DFT results

At the r2SCAN with HSE06 band edges level, F substituting for O (F_O) in AlWO4 (C2/m) (Wyckoff 8j, x = 0.15, y = 0.25, z = 0.3) (remark: further charges may be stable) shows a unpaired electrons (charge +1) of 0.00 and a unpaired electrons (charge 0) of 1.
According to HSE06, Mo substituting for vanadium (Mo_V) in dreyerite (BiVO4) (remark: further charges may be stable) has a transition level above valence band (+1/0) of 2.92 eV and a transition level below conduction band (+1/0) of 0.82 eV.
According to r2SCAN with HSE06 band edges, Si on the Ge site (Si_Ge) in Zn2GeSiP4 (I-4) (in the growth environment that most promotes this defect) has a formation energy with Fermi level in mid gap of 0.00 eV.
At the r2SCAN with HSE06 band edges level, Mn substituting for In (Mn_In) in In3AlP4 (P-43m) shows a transition level above valence band (+1/0) of 0.02 eV, a transition level below conduction band (+1/0) of 1.98 eV, a transition level above valence band (0/-1) of 0.61 eV and a transition level below conduction band (0/-1) of 1.40 eV.
At the r2SCAN+rVV10 level, a Ba2O(101) slab (P4/nmm) (terminated by Ba over O) shows a work function of 2.28 eV.
At the r2SCAN with HSE06 band edges level, Mg substituting for Nd (Mg_Nd) in double perovskite Sr2NdTaO6 (remark: 4f levels left out) shows a transition level above valence band (0/-1) of 1.13 eV and a transition level below conduction band (0/-1) of 4.14 eV.
At the r2SCAN with HSE06 band edges level, Ge substituting for As (Ge_As) in LiAsF6 (R-3) (remark: further charges may be stable) shows a zero phonon line (electron capture at charge 0) of 4.43 eV, a relaxation energy (electron capture at charge 0) of 2.28 eV, a mean phonon energy (electron capture at charge 0) of 42 meV, a lower bound on the Huang Rhys factor (electron capture at charge 0) of 54.3, a classical barrier to nonradiative capture (electron capture at charge 0) of 0.51 eV and an emission peak if radiative (electron capture at charge 0) of 2.15 eV.
At the r2SCAN level, migration of the Si interstitial in wurtzite AlN (neutral charge state) shows a migration barrier (within the (0 0 1) plane) of 0.70 eV and a upper bound on the migration barrier (in all three dimensions) of 1.46 eV.
At the r2SCAN level, the (20-1) surface of Ta5Se8 (C2/m) (ending in half a plane of Ta over Se) shows a tensile surface stress averaged over directions of -0.6 N/m.
According to DD-RSH-CAM, S substituting for F (S_F) in NH4CsF2 (Pnma) (4c site (0.26, 0.25, 0.5)) (remark: further charges may be stable) has a transition level above valence band (+3/+1) of 5.06 eV, a transition level below conduction band (+3/+1) of 6.48 eV, a transition level above valence band (+1/0) of 6.09 eV, a transition level below conduction band (+1/0) of 5.46 eV, a transition level above valence band (0/-1) of 7.27 eV and a transition level below conduction band (0/-1) of 4.27 eV.
According to r2SCAN with HSE06 band edges, N substituting for O (N_O) in CaIn2O4 (Fd-3m) (in the growth environment that most promotes this defect) has a formation energy with Fermi level in mid gap of 3.13 eV.
At the r2SCAN with HSE06 band edges level, Pm on Sr's site in Sr2ZnS3 (Pnma) (site 4c at 0.08 0.25 0.21) (remark: further charges may be stable) shows a unpaired electrons outside 4f shells (charge +1) of 0.00 and a unpaired electrons outside 4f shells (charge 0) of 1.
At the r2SCAN level, a random alloy of Pt0.5Rh0.5 (Fm-3m) shows a formation energy of -0.02 eV per atom.
At the r2SCAN level, the (010) surface of Ni3Sn (Pmmn) (ending in half a plane of Ni over NiSn) shows a work function of 4.29 eV.
According to HSE06, a La2Si3O9(001) slab (C2/m) (terminated by half a layer of O over 2 O and Si, from the bulk band edges) has an ionization potential of 7.69 eV.
According to HSE06, interstitial Ca in SrCa2Se3 (P-3m1) has a transition level above valence band (+2/+1) of 2.78 eV, a transition level below conduction band (+2/+1) of 0.19 eV, a transition level above valence band (+1/0) of 2.92 eV and a transition level below conduction band (+1/0) of 0.05 eV.